vulcanite CuTe (Pmmn) (+1.5% biaxial strain in the (001) plane) was studied in r2SCAN+D3(BJ), where its lowest q = 0 optical phonon frequency ν_opt (minus sign if imaginary) equals 74.92 cm⁻¹. Within PBEsol+D3(BJ), Cd2HgZnSe2S2 (Pmm2, #25) is found to have a volume per atom of 24.6 Å³ per atom. Within PET-OMat-S (machine-learned potential), In2B6N5P3 (P3m1) is found to have a volume per atom of 10.6 Å³ per atom. Within HSE, AgAl5 (P-3m1, #164) is found to have an electronic DOS in a window of about ±0.2 eV centered on the Fermi energy of 0.318 states/eV per atom. Within HSE, copper(III) oxide (Fdd2, #43) is found to have an effective mass of electrons of 1.03 m_e. Within GGA-PBEsol, KBaSrLa3Ca6 (I4mm, #107) is found to have an elastic stiffness constant C33 of 16.12 GPa, an elastic stiffness constant C44 of 15.68 GPa, a highest zone-center phonon frequency of the computed cell of 157.1 cm⁻¹, an E_mix (ref. Ba2SrLa3Ca6 and K2SrLa3Ca6, both I4mm) of 15.16 meV per atom, a Poisson's ratio (Hill) of 0.266 and a polycrystalline P-wave velocity of 3.010 km s⁻¹. GaAl2P2As (Imm2, #44) was studied in DFT-LDA, where its formation enthalpy equals -0.49 eV per atom. InPS2Se2 (P1, #1) was studied in GGA-PBEsol, where its volume per atom equals 25.6 Å³ per atom. TiCo2In (Fm-3m, #225) was studied in GGA-PBEsol, where its volume per atom equals 13.4 Å³ per atom. Within rVV10, Bi2Sb2SSeTe4 (Cm, #8) (+2% uniaxial strain along [001], other dimensions held) is found to have a calculated lowest direct band-gap energy E_dir of 0.224 eV. ε-Ag3Sn was studied in r²SCAN (remark: without LO-TO splitting), where its highest-frequency Γ mode without LO–TO splitting equals 152 cm⁻¹. Within rev-vdW-DF2, alpha-oxygen (C2/m, #12) (at 3 GPa) is found to have a lowest q = 0 optical phonon frequency ν_opt (minus sign if imaginary) of 47.40 cm⁻¹.